DFT results

HfZr5N6 (C2/m) (uniaxial strain ε = +1% along [010]) was studied in PBEsol, where its electronic DOS in a window of about ±0.4 eV centered on the Fermi energy equals 0.319 states/eV per atom, its total energy per atom referenced to zero strain equals 1.248 meV per atom and its uniaxial stress (tension positive) equals 3.606 GPa.
Within AM05, MgZn2-type ZrRe2 is found to have an electronic DOS in a window of about ±0.4 eV centered on the Fermi energy of 0.942 states/eV per atom.
Within r²SCAN, HfZrN (Pm) (+0.75% biaxial strain in the (001) plane) is found to have an electronic DOS in a window of about ±0.4 eV centered on the Fermi energy of 0.439 states/eV per atom, a total energy per atom referenced to zero strain of 0.623 meV per atom and an average in-plane stress (tensile positive) of 2.616 GPa.
LaIr3 (R-3m) (+1.6% (0001) biaxial strain, out-of-plane dimension fixed) was studied in optB88-vdW (remark: doubtful: the average over energy may be far from the value at the Fermi level itself, and can even change the other way), where its electronic DOS in a window of about ±0.4 eV centered on the Fermi energy equals 0.866 states/eV per atom.